Computed values

According to r²SCAN, RbPbCuF6 (Imma) has a theoretical band gap of 0.2 eV.